r²SCAN predicts that CuRh$_{5}$Se$_{8}$ in F$\bar{4}$3m, no. 216 has a Cu 3d orbital occupancy per atom of 9.7, a band center ε_3d − E$_{F}$ of occupied Cu states of -2.75 eV, a Rh 4d orbital occupancy per atom of 8.0, a band center ε_4d − E$_{F}$ of occupied Rh states of -2.77 eV, a Se 4p orbital occupancy per atom of 4.3 and a band center ε_4p − E$_{F}$ of occupied Se states of -4.04 eV.
r²SCAN predicts that Y$_{3}$CuSn$_{3}$ in C2/m, no. 12 has a Sn 5p orbital occupancy per atom of 3.1 and a band center ε_5p − E$_{F}$ of occupied Sn states of -2.60 eV.
r²SCAN predicts that RuIrP in F-43m has a Ru 4d orbital occupancy per atom of 7.3, a band center ε_4d − E$_{F}$ of occupied Ru states of -2.53 eV, an Ir 5d orbital occupancy per atom of 7.9, a band center ε_5d − E$_{F}$ of occupied Ir states of -3.24 eV, a P 3p orbital occupancy per atom of 3.3 and a band center ε_3p − E$_{F}$ of occupied P states of -6.05 eV.
r²SCAN gives monoclinic KGaP2O7 in #14 a P 3p orbital occupancy per atom of 1.1, a P 3p-band center vs. VBM (occupied states) of -5.27 eV, an O 2p orbital occupancy per atom of 5.0 and an O 2p-band center vs. VBM (occupied states) of -2.80 eV.
r²SCAN+rVV10 gives K3TlCl6 in P21/c a K 3p orbital occupancy per atom of 6.0, a K 3p-band center vs. VBM (occupied states) of -10.93 eV, a Tl 6s orbital occupancy per atom of 1.0, a Tl 6s-band center vs. VBM (occupied states) of -5.25 eV, a Tl 6p orbital occupancy per atom of 1.3 and a Cl 3p orbital occupancy per atom of 5.6.
r²SCAN gives La2Ga2Si in Cmcm a Ga 4p orbital occupancy per atom of 2.2, a band center ε_4p − E$_{F}$ of occupied Ga states of -2.54 eV, a Si 3p orbital occupancy per atom of 2.9 and a band center ε_3p − E$_{F}$ of occupied Si states of -2.26 eV.
r²SCAN predicts that Ba$_{2}$Zn$_{3}$Ga in Cm, no. 8 has a Ba 5p orbital occupancy per atom of 6.0, a band center ε_5p − E$_{F}$ of occupied Ba states of -14.06 eV, a Zn 3d orbital occupancy per atom of 10, a band center ε_3d − E$_{F}$ of occupied Zn states of -7.29 eV, a Ga 4s orbital occupancy per atom of 1.7 and a band center ε_4s − E$_{F}$ of occupied Ga states of -5.89 eV.
r²SCAN gives YSc$_{2}$Mg$_{6}$ in P6/mmm, no. 191 an Y 4d orbital occupancy per atom of 2.8, a band center ε_4d − E$_{F}$ of occupied Y states of -1.22 eV, a Sc 3d orbital occupancy per atom of 2.0 and a band center ε_3d − E$_{F}$ of occupied Sc states of -0.90 eV.
r²SCAN+rVV10 gives TaMoS$_{4}$ in Cmm2, no. 35 a Ta 5d orbital occupancy per atom of 3.8, a Mo 4d orbital occupancy per atom of 5.1, a Mo 4d-band center vs. VBM (occupied states) of -2.89 eV, a S 3p orbital occupancy per atom of 4.3 and a S 3p-band center vs. VBM (occupied states) of -3.15 eV.
r²SCAN predicts that VMnRuGe in F-43m has a V 3d orbital occupancy per atom of 3.8, a band center ε_3d − E$_{F}$ of occupied V states of -2.84 eV, a Mn 3d orbital occupancy per atom of 6.1, a band center ε_3d − E$_{F}$ of occupied Mn states of -1.67 eV, a Ru 4d orbital occupancy per atom of 7.5 and a band center ε_4d − E$_{F}$ of occupied Ru states of -3.42 eV.
r²SCAN predicts that BaSr$_{3}$Ti$_{4}$O$_{12}$ in I4mm, no. 107 has a Ba 5p orbital occupancy per atom of 5.9, a Ba 5p-band center vs. VBM (occupied states) of -10.19 eV, a Ti 3d orbital occupancy per atom of 2.0, a Ti 3d-band center vs. VBM (occupied states) of -3.30 eV, an O 2p orbital occupancy per atom of 5.1 and an O 2p-band center vs. VBM (occupied states) of -2.27 eV.
r²SCAN predicts that Fe$_{2}$NiPdN in P4/mmm, no. 123 has a N 2p orbital occupancy per atom of 4.4 and a band center ε_2p − E$_{F}$ of occupied N states of -6.55 eV.
r²SCAN predicts that V2Fe3 in I4/mmm has a V 3d orbital occupancy per atom of 3.9, a band center ε_3d − E$_{F}$ of occupied V states of -2.40 eV, a Fe 3d orbital occupancy per atom of 6.7 and a band center ε_3d − E$_{F}$ of occupied Fe states of -2.96 eV.
r²SCAN+rVV10 predicts that La$_{5}$C$_{2}$I$_{9}$ in P$\bar{1}$, no. 2 has a La 5d orbital occupancy per atom of 1.8, a La 4f orbital occupancy per atom of 0.2, a La 4f-band center vs. VBM (occupied states) of -1.93 eV, a C 2p orbital occupancy per atom of 3.0, a C 2p-band center vs. VBM (occupied states) of -2.60 eV and an I 5p orbital occupancy per atom of 5.3.
r²SCAN gives τ-Sc$_{2}$Ni$_{21}$B$_{6}$ a Sc 3d orbital occupancy per atom of 2.0, a band center ε_3d − E$_{F}$ of occupied Sc states of -2.68 eV, a Ni 3d orbital occupancy per atom of 8.8, a band center ε_3d − E$_{F}$ of occupied Ni states of -2.15 eV, a B 2p orbital occupancy per atom of 2.8 and a band center ε_2p − E$_{F}$ of occupied B states of -4.80 eV.
r²SCAN+rVV10 predicts that C$_{20}$H$_{24}$F$_{6}$N$_{6}$O$_{2}$Si in P$\bar{1}$, no. 2 has a C 2p orbital occupancy per atom of 2.7, a C 2p-band center vs. VBM (occupied states) of -5.18 eV, an O 2p orbital occupancy per atom of 5.0, an O 2p-band center vs. VBM (occupied states) of -3.69 eV, a F 2p orbital occupancy per atom of 5.7 and a F 2p-band center vs. VBM (occupied states) of -3.96 eV.
r²SCAN gives TaMo$_{5}$ in Cmmm, no. 65 a Ta 5d orbital occupancy per atom of 3.9, a band center ε_5d − E$_{F}$ of occupied Ta states of -2.64 eV, a Mo 4d orbital occupancy per atom of 5.2 and a band center ε_4d − E$_{F}$ of occupied Mo states of -2.76 eV.
r²SCAN+U predicts that LaV(PO4)2 in C2/m has a P 3p orbital occupancy per atom of 1.0, a P 3p-band center vs. VBM (occupied states) of -6.36 eV, an O 2p orbital occupancy per atom of 5.0 and an O 2p-band center vs. VBM (occupied states) of -4.09 eV.
r²SCAN predicts that Ba$_{2}$MnPt$_{4}$Ga$_{3}$ in P$\bar{4}$m2, no. 115 has a Ga 4s orbital occupancy per atom of 1.4, a band center ε_4s − E$_{F}$ of occupied Ga states of -6.53 eV, a Ga 4p orbital occupancy per atom of 2.3 and a band center ε_4p − E$_{F}$ of occupied Ga states of -3.28 eV.
r²SCAN gives PtCu$_{2}$Au$_{6}$ in C2/m, no. 12 a Pt 5d orbital occupancy per atom of 9.3, a band center ε_5d − E$_{F}$ of occupied Pt states of -2.45 eV, a Cu 3d orbital occupancy per atom of 9.8, a band center ε_3d − E$_{F}$ of occupied Cu states of -2.40 eV, an Au 5d orbital occupancy per atom of 9.7 and a band center ε_5d − E$_{F}$ of occupied Au states of -4.48 eV.
r²SCAN+rVV10 gives ordered Sn$_{0.75}$Ge$_{0.25}$Se in P2/c, no. 13 a Se 4p orbital occupancy per atom of 4.5 and a band center ε_4p − E$_{F}$ of occupied Se states of -3.69 eV.
r²SCAN+rVV10 predicts that Pb$_{4}$HgCl$_{8}$ in C2/m, no. 12 has a Pb 6s orbital occupancy per atom of 2.0, a Pb 6s-band center vs. VBM (occupied states) of -6.46 eV, a Pb 6p orbital occupancy per atom of 1.3, a Hg 5d orbital occupancy per atom of 10, a Hg 5d-band center vs. VBM (occupied states) of -4.37 eV and a Cl 3p orbital occupancy per atom of 5.5.
r²SCAN predicts that HfPd$_{5}$Pt$_{6}$ in P2/m, no. 10 has a Hf 5d orbital occupancy per atom of 2.8, a band center ε_5d − E$_{F}$ of occupied Hf states of -3.62 eV, a Pd 4d orbital occupancy per atom of 9.3, a band center ε_4d − E$_{F}$ of occupied Pd states of -2.78 eV, a Pt 5d orbital occupancy per atom of 9.0 and a band center ε_5d − E$_{F}$ of occupied Pt states of -3.17 eV.
r²SCAN predicts that Ni$_{9}$Zn$_{2}$Sn in P4/mmm, no. 123 has a Sn 5p orbital occupancy per atom of 3.0 and a band center ε_5p − E$_{F}$ of occupied Sn states of -4.63 eV.
r²SCAN predicts that Sr$_{2}$Zn$_{3}$In in Fmmm, no. 69 has a Zn 3d orbital occupancy per atom of 10, a band center ε_3d − E$_{F}$ of occupied Zn states of -7.29 eV, an In 5s orbital occupancy per atom of 1.7, a band center ε_5s − E$_{F}$ of occupied In states of -5.36 eV, an In 5p orbital occupancy per atom of 3.5 and a band center ε_5p − E$_{F}$ of occupied In states of -1.51 eV.
r²SCAN+rVV10 gives Rb2Hg2PtBr8 in C2/m a Br 4p orbital occupancy per atom of 5.5 and a Br 4p-band center vs. VBM (occupied states) of -2.36 eV.
r²SCAN+rVV10 predicts that Na2CeCl6 in R-3 has a Ce 5d orbital occupancy per atom of 2.0, a Ce 4f orbital occupancy per atom of 1.0, a Ce 4f-band center vs. VBM (occupied states) of -0.51 eV, a Cl 3p orbital occupancy per atom of 5.4 and a Cl 3p-band center vs. VBM (occupied states) of -0.89 eV.
r²SCAN+rVV10 predicts that MgI$_{2}$·8H$_{2}$O in Cmce, no. 64 has an O 2p orbital occupancy per atom of 5.1, an O 2p-band center vs. VBM (occupied states) of -4.68 eV, a H 1s orbital occupancy per atom of 0.4, a H 1s-band center vs. VBM (occupied states) of -7.56 eV, an I 5p orbital occupancy per atom of 5.6 and an I 5p-band center vs. VBM (occupied states) of -0.46 eV.
r²SCAN gives Sc$_{2}$Zn$_{2}$In in Cmmm, no. 65 an In 5p orbital occupancy per atom of 2.9 and a band center ε_5p − E$_{F}$ of occupied In states of -2.47 eV.
r²SCAN predicts that B2 ScPd has a Sc 3d orbital occupancy per atom of 1.7, a band center ε_3d − E$_{F}$ of occupied Sc states of -2.46 eV, a Pd 4d orbital occupancy per atom of 9.3 and a band center ε_4d − E$_{F}$ of occupied Pd states of -3.73 eV.
r²SCAN gives AsPO5 in C2/c an O 2p orbital occupancy per atom of 4.9 and an O 2p-band center vs. VBM (occupied states) of -2.89 eV.
r²SCAN predicts that Sc$_{2}$In in P6$_{3}$/mmc, no. 194 has a Sc 3d orbital occupancy per atom of 1.8, a band center ε_3d − E$_{F}$ of occupied Sc states of -1.21 eV, an In 5s orbital occupancy per atom of 1.2, a band center ε_5s − E$_{F}$ of occupied In states of -5.87 eV, an In 5p orbital occupancy per atom of 2.9 and a band center ε_5p − E$_{F}$ of occupied In states of -1.87 eV.